Calculated properties

SevenNet-l3i5 (machine-learned potential) predicts that trigonal Ba2SrFe2PbO9 (space group P-3m1) has a mean atomic volume of 13.8 Å^3/atom.
TPSS predicts that Hg substituting for Al (next to 3 Al and 5 Au) in Sr2Au5Al5 (space group Pmmm) (1 in 10) has an average DOS within approximately ±0.4 eV of the Fermi level of 0.383 states/eV per atom.